hexagonal CuAs(20-21) slab [#194] / r2SCAN meta-GGA / work function φ: 4.90 eV
rhombohedral CsY4Bi3Te2 [#166] / r2SCAN+rVV10 / net magnetic moment μ: 0.00 μB/atom
orthorhombic Sn2GeS3 [#62] / r2SCAN+rVV10 / atomic volume: 23.4 Å³/atom
tetragonal K3Al12O4N10 [#111] / r2SCAN+rVV10 / shear modulus μ: 22 GPa / Young's modulus of elasticity: 51 GPa
orthorhombic NaZr2N3 [#71] / r2SCAN meta-GGA / ε∞ (r2SCAN): 8.80
Li7BiS2 [P41212] / r2SCAN+rVV10 / atomic volume: 17.1 Å³/atom
trigonal Ta5C3N3(0001) slab [#162] / r2SCAN meta-GGA / E_surf: 1.73 J m-2
monoclinic ZrTiNbN4 [#10] / r2SCAN meta-GGA / enthalpy of formation: -1.44 eV/atom
orthorhombic HfTa5N10 [#38], neutral point defect Vac(N) / r2SCAN meta-GGA / ΔM_tot per vacancy: 0.00 μB
Mg3SiTe [R-3m], (0001) surface / r2SCAN+rVV10 / E_vac − E_VBM: 5.18 eV
orthorhombic K2Pt3S4 [#69] / r2SCAN meta-GGA / net magnetic moment μ: 0.00 μB/atom
tetragonal TlAgMgCdSe4 [#112] / r2SCAN meta-GGA / net magnetic moment μ: 0.00 μB/atom
trigonal Sc2Ta2W3Re2 [#164] / r2SCAN+rVV10 / shear modulus μ: 84 GPa / Young's modulus of elasticity: 221 GPa
monoclinic AgAu2Al3O6 [#12] / HSE06 hybrid DFT / calculated smallest direct band-gap energy Eg,dir: 2.83 eV / calculated Eg (with SOC): 1.79 eV
příbramite (CuSbSe2) / r2SCAN+D4 / enthalpy of formation: -0.16 eV/atom [measured: formation enthalpy -98.5 kJ/mol (298 K, EMF)]
monoclinic Na4B2O5 [#15] / r2SCAN meta-GGA / volumetric mass density: 2.31 g/cc / energy above the convex hull of competing phases: 93 meV per atom / cohesion energy: 4.98 eV/atom